crystal	space group	case	functional	remark	result	experimental value
germanium diselenide (110)	I-42d, tetragonal	6.4 Å film	PET-OMat-S (machine-learned potential)	-	surface energy 0.37 J/m²	-
MnFe	Pm-3m	(110) surface, 7.8 Å film	LDA	doubtful	work function 4.99 eV	-
TaSTe	R3m	sheet, 1 layer	LDA	doubtful	work function 4.42 eV	-
Ga3AlInAsSb4	Cm	-	GGA-PBE	doubtful: it includes the strain energy of another functional's geometry	formation energy -0.18 eV per atom	-
platinum ditelluride	-	slab cut parallel to the (10-10) plane, about 10 Å thick	GGA-PBE	-	density of states within about 0.2 eV of the Fermi level 0.483 states/eV per atom	-
ordered SnS1.5Se0.5	Cm, monoclinic	free-standing 2D crystal, 2 layers	r2SCAN+D3(BJ)	-	mean distance to the nearest neighbour 2.593 Å; height between the outermost atoms 9.125 Å; mean spacing of the layers 6.055 Å	-
Sn2Si3C2Ge3	P1, triclinic	neutral Si monovacancy (site 3 of 3), 30-atom cell	GGA-PBE	-	density of states within about 0.4 eV of the Fermi level 0.126 states/eV per atom	-
In2O3	C2/m	(100) surface, 5.8 Å film	r²SCAN	-	theoretical band gap 1.24 eV	bulk In2O3 (bixbyite): optical gap = 3.7 eV (onset of strong direct absorption, not the fundamental gap, optical absorption)
LaAlSi	I4_1md, tetragonal	Pb at the Si position, 1 in 10	GGA-PBE	doubtful: it includes the strain energy of another functional's geometry	substitution energy 1.14 eV	-
cadmium orthostannate	-	slab cut parallel to the (010) plane, about 10 Å thick, with Zn for the outermost Cd	GGA-PBEsol	-	electron affinity 5.74 eV	-
Al2NP (11-20)	P3m1, trigonal	8.7 Å film	HSE	-	electron affinity 3.59 eV	-
indium(III) antimonide (110)	-	9.4 Å film	BLYP	-	ionization energy 4.34 eV	ionisation energy = 4.77 eV (single crystal, (110) face, photoelectric threshold)
ilmenite NiTiO3	R-3	Fe substituting for Ni, 12.5% Fe	LDA+U	not the ground state	net spin moment of the cell 18 μB; largest spin moment on one atom 3.342 μB	-
magnesium metavanadate (010)	C2/m, monoclinic	5.2 Å film	GGA-PBE	-	mean distance to the nearest neighbour 1.735 Å; distance between the film's outermost nuclei 5.070 Å; shortest distance between two atoms 1.640 Å	-
MoSiC2 (11-20)	P3m1, trigonal	6.2 Å film	r²SCAN	-	density of states within about 0.2 eV of the Fermi level 0.292 states/eV per atom	-
lead(II) sulfite	P2_1/m, monoclinic	-	HSE06@PBE	-	theoretical band gap 4.43 eV	-
AgBiAsI	R3m	(11-20) surface, 6.2 Å film	GGA-PBEsol	doubtful: it includes the strain energy of another functional's geometry	surface energy 0.32 J/m²	-
wurtzite copper(I) hydride	-	neutral Cu monovacancy, 48-atom cell, Cu-rich	MACE-MPA-0 (machine-learned potential)	-	formation energy -0.21 eV	-
ScInGa2O6 (10-10)	P-3m1, trigonal	8.6 Å film	GGA-PBE	doubtful: it includes the strain energy of another functional's geometry	surface energy 0.85 J/m²	-
Cr3Si-type V3Ge	-	neutral antisite Ge on the vanadium sublattice, 32-atom cell, V-rich	LDA	-	formation energy 1.78 eV	-
ordered Sn0.5Si0.5O2	C222_1, orthorhombic	neutral Si monovacancy, 24-atom cell	r²SCAN	-	mean outward shift of the defect site's first shell of neighbours -0.293 Å; largest shift of a host atom 0.953 Å	-
GST124 (10-11)	R-3m, rhombohedral	11.0 Å film	GGA-PBEsol	-	work function 4.33 eV	-
InSi2VO8	I-4m2	neutral Si vacancy (site 1 of 2), 36-atom cell	GGA-PBE	-	net spin moment of the cell 3.998 μB; largest spin moment on one atom 0.956 μB	-
wolframite-type ScTaO4	P2/c	(001) surface, 10.3 Å film	GGA-PBE	-	ionization energy 6.71 eV	-